DFT results

Formula; Symmetry; Case; Method; Frequency of the lowest Γ-point optical mode (negative values denote imaginary frequencies) [cm-1]
MgTiCuZn; F4̄3m, #216; pressure: 15 GPa; DFT (PBEsol); 161.6